Calculated properties

compound & symmetry & case & method & remark & energy of substitution [eV] \\
\hline
BeCd$_{3}$S$_{4}$ & P$\bar{4}$3m, cubic & P$_{\mathrm{S}}$, 1 in 16 & PET-OMat-S (machine-learned potential) & - & 1.94 \\
Ti$_{3}$Cu$_{2}$Ga & P4/mmm, tetragonal & Hg$_{\mathrm{Ga}}$, 1 in 4 & HSE06 hybrid DFT & doubtful: it includes the strain energy of another functional's geometry & 1.35 \\
MgFeBi$_{2}$O$_{6}$ & R3, rhombohedral & Sc$_{\mathrm{Mg}}$, 1 in 4 & GGA-PBEsol & - & -1.54 \\
B11 TiAu & P4/nmm, tetragonal & Pt$_{\mathrm{Ti}}$, 1 in 16 & GGA-PBEsol & - & 0.44 \\